Calculated properties

With DFT-r2SCAN, we obtain for tetragonal ZrNi₂Si₂(001) in I4/mmm (remark: on the Zr side of (001), with the saddle 0.12 eV below the gas) a dissociative adsorption barrier of gas-phase NH₃ (r2SCAN) of 0.00 eV.

With DFT-r2SCAN, we obtain for monoclinic Sr₃Ga₂P₄ in C2/c an electronic part of the relative permittivity at the r²SCAN level of 8.21.